At the AMSET in r2SCAN with spin-orbit coupling level, Mg1 O5 Sn2 [Cmcm, #63] (temperature: 300, carriers: electrons, doping: 19) shows an n-type carrier mobility at 300 K computed with AMSET of 170 cm² V⁻¹ s⁻¹, a S (AMSET, ne = 10¹⁹ cm⁻³, T = 300 K) of -131 μV/K and an AMSET power factor at 300 K and optimal electron doping of 3.4 μW/(cm K²).
At the AMSET in r2SCAN with spin-orbit coupling level, Cd2 Ge1 P4 Sn1 [I-4, #82] (temperature: 300, carriers: electrons, doping: 19) shows an n-type carrier mobility at 300 K computed with AMSET of 2518 cm² V⁻¹ s⁻¹, a S (AMSET, ne = 10¹⁹ cm⁻³, T = 300 K) of -76 μV/K and an AMSET power factor at 300 K and optimal electron doping of 10.4 μW/(cm K²).
According to AMSET in r2SCAN with spin-orbit coupling, Ge15 O48 Sr16 Zr1 [Fm-3m, #225] (temperature: 300, carriers: electrons, doping: 19) has an n-type carrier mobility at 300 K computed with AMSET of 269 cm² V⁻¹ s⁻¹, a S (AMSET, ne = 10¹⁹ cm⁻³, T = 300 K) of -94 μV/K and an AMSET power factor at 300 K and optimal electron doping of 3.4 μW/(cm K²).
At the AMSET (r2SCAN's bands fitted to HSE06's, with spin-orbit coupling) level, In2SbP [I-42d] (temperature: 300, bands: hse06, carriers: electrons, doping: 19) shows an n-type carrier mobility at 300 K computed with AMSET of 7066 cm² V⁻¹ s⁻¹, an AMSET electron mobility along the second-best axis at 300 K of 6720 cm² V⁻¹ s⁻¹, a relative contribution of polar optical phonons to electron scattering in the pure crystal at 300 K of 94 %, an inverse electron lifetime due to polar phonons in the impurity-free crystal at 300 K of 4.4 per ps, an AMSET carrier mobility at an n-type doping level of 10¹⁹ cm⁻³ and T = 300 K of 1924 cm² V⁻¹ s⁻¹ and an AMSET n-type conductivity at 300 K for n = 10¹⁹ cm⁻³ of 3082 S/cm.